## bare InN(10-10), reaction Al(CH3)3(g) → Al(CH3)2* + CH3* (dissociative adsorption; Al(CH3)2 goes to the N atom and CH3 to the In atom) at two top atoms that face each other across a trough (bare In and bare N), lateral cell area of 1.61 nm²
r²SCAN+rVV10 results
length of the new Al-N bond in the product: 1.86 Å
length of the new C-In bond in the product: 2.22 Å

## β-Si3N4(0001) with 6.0 NH2 and 6.0 NH per nm², reaction N-H* + AlBr3 → N-AlBr2* + HBr (first ligand exchange), 1.50 nm² cell
r²SCAN+rVV10 results
length of the new Al-N bond in the product: 1.83 Å